At the HISS level, the F-decorated V_O near the interface between the (100) face of orthorhombic Hf0.5Zr0.5O2 and amorphous SiO2 (depth into orthorhombic Hf0.5Zr0.5O2 from interface 2: 1.8 Å) (remark: one site in one model; shallow levels aren't counted) shows a stable charge across the gap of orthorhombic Hf0.5Zr0.5O2 of 1 e.